Simulation summary

With DFT-LDA, we obtain for Cu1 Si2 Zn1 in Pmn2_1, no. 31 (remark: doubtful: it includes the strain energy of another functional's geometry) a formation energy of 0.23 eV/atom.